Simulation summary

Formula; System; Functional; Remark; Result
P21/c ZrO₂ with 3.12% of the cations replaced by Sr, charge-balanced by O vacancies at 1.56% site concentration; epitaxially strained to the (001) plane of the polar phase at -3% biaxial strain, in its own lowest-energy orientation, single Zr₃₁SrO₆₃ SQS; HSE06 on r2SCAN+rVV10 geometries; not checked against measurements; computed energy gap (counting any defect levels) 5.30 eV
gaseous IrOI⁻; doublet, anion of: iodooxoiridium; ωB97X-D3(BJ); a ground state's spin is unsure; "R_Ir–O 1.710 Å; R_Ir–I 2.554 Å; angle I-Ir-O 146 degrees"